Computed values

We ran r2SCAN on thorium manganese germanide (ThMn₂Ge₂) (space group I4/mmm) and found that its permittivity at 633 nm (ε1) is 7.9 and its permittivity at 633 nm (ε2) is 22. When Y2Ni2In (space group P4/mbm) is calculated with r2SCAN, the shear modulus is 38.4 GPa, the Young's modulus is 101 GPa, the Poisson ratio is 0.31, the density is 6.85 g/cm³, the hydrostatic bulk modulus is 87.3 GPa and the universal anisotropy index is 0.47. We ran r2SCAN on tantalum chromium phosphide (TaCrP₄) (space group Cm) and found that its mean Bader basin volume (Ta) is 12.2 Å³, its mean Bader basin volume (Cr) is 9.3 Å³ and its mean Bader basin volume (P) is 16.6 Å³. We ran r2SCAN on ThPtAl4Ge2 (space group R-3m) and found that its colour CIELAB (L*) is 78, its colour CIELAB (a*) is 0.00, its colour CIELAB (b*) is 3 and its colour CIELAB (C*) is 3. When Ag₃Te₂Se₄ (space group C2/m) is calculated with r2SCAN+rVV10, the unscreened plasma energy of free electrons is 3.29 eV, the least unscreened plasma energy over polarisations is 1.36 eV, the lowest plasmon is 16.89 eV, the sunlight absorbed by an opaque piece is 47 %, the daylight through a 10 nm film is 36 % and the width of hyperbolic range is 0.46 eV. When intermetallic TiMnGa₅ (space group P4/mmm) is calculated with r2SCAN, the quadrupole coupling size (Mn) is 7.24 MHz and the highest NQR line (Mn) is 2.17 MHz. When silver copper tantalum selenide (AgCu₂TaSe₄) (space group P-42m) is calculated with r2SCAN+rVV10, the band centre from the valence band top (filled shells, Se 4p) is -3.26 eV. When titanium germanide (TiGe₂) (space group P6₂22) is calculated with r2SCAN (remark: metallic, and in good metals electrons carry most of the heat), the bulk over shear modulus is 1.27, the longitudinal sound speed is 6.15 km/s, the transverse sound speed is 3.81 km/s, the mean sound speed is 4.20 km/s, the Debye temperature is 499 K and the minimum lattice thermal conductivity is 1.2 W/(m K).